At the r²SCAN+rVV10 level, a 4-atom Pt cluster on bare β-Si3N4(0001) (most stable horizontal arrangement) (remark: the surface is metastable, as it has a lower form) shows a shortest Pt-Pt distance in the cluster of 2.59 angstrom, a distance to the nearest surface N atom of 1.96 angstrom, a cluster net charge from Bader analysis of -1.19 e, a ms of the cluster (Hirshfeld, net) of 0.0 μ_B and an E_adh (vs. isolated cluster at its as-adsorbed geometry, positive if bound) of 15.21 eV.
According to transition-state theory on r²SCAN+rVV10, the reaction Hf(NMe2)4 → C8H23HfN4* + H* (by C-H scission; Hf(NMe2)4 = tetrakis(dimethylamido)hafnium) at a full inhibitor layer of butanethiol (bound by BuSH → C4H9S* + ½ H2; 5.4 per nm²), less one molecule per cell, on clean Pt(111) (10 Pa gas pressure, 1.67 nm² cell) (remark: not checked against measurements; an unconfirmed saddle; with estimated vibrations) has an Arrhenius activation energy of the reaction from the adsorbed state at 250 °C of 1.62 eV, a log10(A / s⁻¹) for the reaction from the adsorbed state at 250 °C of 9.2, a log10[k(250 °C)/s⁻¹] for the adsorbed precursor state reacting of -6.4 and a log10 of the reactive sticking probability at 250 °C of -19.3.
According to scalar-relativistic r²SCAN, an isolated neutral Sr–Au atom pair (positive sign corresponds to δ+ on Au, lowest electronic state obtained) has a net electric dipole at a pair distance of 1.4 Å of -6.69 D, a net electric dipole at a pair distance of 1.5 Å of -6.90 D, a net electric dipole at a pair distance of 1.6 Å of -0.21 D, a net electric dipole at a pair distance of 1.8 Å of -0.53 D, a net electric dipole at a pair distance of 2 Å of -0.86 D and a net electric dipole at a pair distance of 2.2 Å of -1.34 D.
According to r²SCAN+rVV10, a surface Ru atom (bonded to 9 Ru, and to C of the adsorbate; level with the adsorbate-free surface's top heavy atom; one of 6 alike) beside reacted AlMe3 (split into CH3Al (on Ru) and 2 × CH3 (on Ru)) on clean Ru(0001) (surface concentration Γ = 0.99 nm⁻²) (remark: other products may be lower) has a minimum Ru–Ru bond length of 2.60 angstrom, a longest Ru–Ru bond of 2.72 angstrom and a r(Ru_surf–C_ads) of 2.29 angstrom.